Formula; Symmetry; Case; Functional; Remark; Result
ordered AlP0.2Sb0.8; I-4; pressure: 1.5 GPa; r2SCANh; -; theoretical E_gap 1.88 eV
V4Se7S; P3m1; spins ferromagnetic; rVV10; -; "electronic DOS in a window of about ±0.4 eV centered on the Fermi energy 0.621 states/eV per atom; DOS spin polarization near EF 33.29 %; highest spin moment of any atom 1.065 μ_B"
InSb; Cmcm; -1% biaxial strain in the (100) plane; MS-PBEl; doubtful: the cells may differ in a second way, such as a distortion that only some of them made, so their differences needn't come from the stated change; "electronic DOS in a window of about ±0.4 eV centered on the Fermi energy 0.382 states/eV per atom; elastic strain energy 2.270 meV atom⁻¹"
Ba2 O3 Zn1; P-3m1; -; WC; -; hole eff. mass (directional harmonic avg.) 0.948 m_0
In2Ga2Al3As7; R3m; -; HSE06 hybrid DFT; -; theoretical direct gap Eg,dir 1.114 eV
Bi3 O9 Ru2 Sc1; C2/m; -; DFT-LDA; -; "electronic DOS in a window of about ±0.4 eV centered on the Fermi energy 0.518 states/eV per atom; DOS spin polarization near EF -12.59 %; highest spin moment of any atom 0.434 μ_B"
Nb; Im-3m; +5.4% shear strain between [110] and [001]; r2SCAN meta-GGA; -; "electronic DOS in a window of about ±0.2 eV centered on the Fermi energy 1.470 states/eV per atom; average band velocity magnitude at EF 5.724 10⁵ m/s"
Ta3Co7NiAl; P3m1; -; PBEsol+DMFT; -; "largest local d moment surviving at long times in the paramagnet 0.368 μ_B; highest instantaneous on-site magnetic moment of the d electrons 1.507 μ_B; m*/m_band 1.509"